First-principles data

PBEsol gives the lanthanum nickel silicide La2NiSi [R3m] a ρ(300 K) of 91.3 micro-ohm cm.
PBEsol gives Ga2NAs [R3m] a ρ(300 K) of 46.2 micro-ohm cm.
PBEsol gives HfTaN2 [P63/mmc] a ρ(300 K) of 45.0 micro-ohm cm.
r2SCAN gives Ga2NP [P3m1] (+1.2% biaxial strain in the (10-10) plane) (remark: doubtful) a ρ(300 K) of 48.9 micro-ohm cm.
PBEsol predicts that intermetallic Nb3W2Mo2 [R-3m] has a ρ(300 K) of 5.0 micro-ohm cm.
PBEsol predicts that intermetallic MgPd2Cu [Fm-3m] has a ρ(300 K) of 3.4 micro-ohm cm.
r2SCAN gives the zirconium platinum aluminum germanide Zr3PtAl3Ge2 [P-62m] a ρ(300 K) of 166.6 micro-ohm cm.
PBEsol predicts that Zr4Si2CN [P-3m1] has a ρ(300 K) of 25.1 micro-ohm cm.
r2SCAN gives the zirconium tantalum niobium germanide Zr2TaNbGe2 [P-4m2] a ρ(300 K) of 17.8 micro-ohm cm.
r2SCAN gives intermetallic Ag5Cu [P-3m1] a ρ(300 K) of 3.0 micro-ohm cm.
r2SCAN gives intermetallic NiCu2In [P4/mmm] a ρ(300 K) of 7.9 micro-ohm cm.
r2SCAN predicts that Nb3B2 [P4/mbm] (on the lattice of V3B2) has a ρ(300 K) of 5.3 micro-ohm cm.
PBEsol gives intermetallic NbRhPtPd [I-4m2] (on the lattice of NbRhPtCu) a ρ(300 K) of 15.7 micro-ohm cm.
PBEsol gives Hf2CS [R-3m] a ρ(300 K) of 29.7 micro-ohm cm.
PBEsol predicts that the scandium hafnium nitride ScHf2N [Cmmm] (on the lattice of ScTi2N) has a ρ(300 K) of 16.9 micro-ohm cm.
r2SCAN gives intermetallic Hf2Nb2Zn [I4/mmm] a ρ(300 K) of 38.0 micro-ohm cm.